| formula | space group | case | method | substitution energy [eV] |
|---|---|---|---|---|
| D019 Ti₃Sn | P6₃/mmc | Na replacing Sn (Na_Sn), 1 out of 6 | HSE06 | 4.12 |
| InGa₆P₇ | R3m | Al replacing Ga (Al_Ga) (site 1 of 6), 1 out of 18 | r²SCAN+rVV10 | -0.44 |
| L12 titanium trialuminide | - | Au replacing Al (Au_Al), 1 out of 24 | PET-OMat-S (machine-learned potential) | -0.87 |
| Na2B2Se7 | P-1 | K substituting for Na, 1 in 8 | MACE-MPA-0 (machine-learned potential) | -0.57 |